Computed values

[PBE0-D3(BJ)/SMD//B3LYP-D4 with no outer waters] aqueous conversion of [WO2(C2H4O2)(OH)(H2O)]⁻ (distorted octahedral, singlet, ligand bound by 2 alcohol O) to [WO2(C2H4O2)(OH)]⁻ (trigonal bipyramidal, singlet, ligand bound by 2 alcohol O), balanced by liquid water; ligand, in any protonation state: ethylene glycol (remark: not checked against measurements): ΔG°(25 °C) = -15.4 kJ mol⁻¹
[ωB97M-V/SMD//B3LYP-D4 with 12 explicit outer waters and a learned potential's vibrations] aqueous conversion of [Co(NH3)5(H2O)]²⁺ (octahedral, quartet) to [Co(NH3)5(H2O)]²⁺ (octahedral, doublet) (remark: not checked against measurements; unsure by about 10 kJ/mol): ΔG°(25 °C) = 26.0 kJ mol⁻¹
[r2SCAN-D4/SMD//B3LYP-D4 with no outer waters] aqueous conversion of [Zr(C4H4O5)(H2O)5]²⁺ (distorted capped trigonal prismatic, singlet, ligand bound by 1 alcohol O and 1 carboxyl O, protonated at carboxyl O) to [Zr(C4H5O5)(OH)(H2O)4]²⁺ (pentagonal bipyramidal, singlet, ligand bound by 1 alcohol OH and 1 carboxyl O, protonated at carboxyl O and coordinated alcohol O), balanced by liquid water; ligand, in any protonation state: L-malate (remark: not checked against measurements): ΔG°(25 °C) = 7.7 kJ mol⁻¹
[ωB97M-V/SMD//B3LYP-D4 with 12 explicit outer waters and a learned potential's vibrations] aqueous conversion of [Y(C6H5O2)(H2O)6]²⁺ (dodecahedral, singlet, ligand bound by 1 phenolic O and 1 phenolic OH, protonated at coordinated phenolic O) to [Y(C6H5O2)(H2O)7]²⁺ (square antiprismatic, singlet, ligand bound by 1 phenolic O, protonated at phenolic O), balanced by liquid water; ligand, in any protonation state: catecholate (remark: not checked against measurements; unsure by about 10 kJ/mol): ΔG°(25 °C) = 25.0 kJ mol⁻¹
[LC-ωPBE-D3(BJ)/SMD//B3LYP-D4 with no outer waters] aqueous conversion of [NbO(C2H3O2)(OH)2(H2O)2] (distorted octahedral, singlet, ligand bound by 1 carboxyl O) to [NbO(C2H3O2)(OH)2] (square pyramidal, singlet, ligand bound by 2 carboxyl O), balanced by liquid water; ligand, in any protonation state: acetate (remark: not checked against measurements): ΔG°(25 °C) = 0.8 kJ mol⁻¹
[PBE0-D3(BJ)/SMD//B3LYP-D4 with no outer waters] aqueous conversion of [Zr(C5H8NO2)(OH)3(H2O)] (distorted octahedral, singlet, ligand bound by 1 amine N and 1 carboxyl O) to [Zr(C5H8NO2)(OH)3(H2O)2] (pentagonal bipyramidal, singlet, ligand bound by 1 amine N and 1 carboxyl O), balanced by liquid water; ligand, in any protonation state: L-prolinate (remark: not checked against measurements): ΔG°(25 °C) = 34.3 kJ mol⁻¹
[PBE0-D3(BJ)/SMD//B3LYP-D4 with no outer waters] aqueous conversion of [Cu(C2H3O3)(H2O)] (distorted T-shaped, singlet, ligand bound by 1 alcohol OH and 1 carboxyl O, protonated at coordinated alcohol O) to [Cu(C2H3O3)(H2O)2] (T-shaped, singlet, ligand bound by 1 carboxyl O, protonated at alcohol O), balanced by liquid water; ligand, in any protonation state: glycolate (remark: not checked against measurements): ΔG°(25 °C) = -1.2 kJ mol⁻¹
[r2SCAN-D4/SMD//B3LYP-D4 with no outer waters] the aqueous conversion of [Mn(NO3)2(H2O)4] (pentagonal bipyramidal, sextet, ligand bound by 3 O) to [Mn(NO3)2(H2O)2] (octahedral, sextet, ligand bound by 4 O), balanced by liquid water; ligand, in any protonation state: nitrate (remark: not checked against measurements): ΔG°(25 °C) = 11.0 kJ mol⁻¹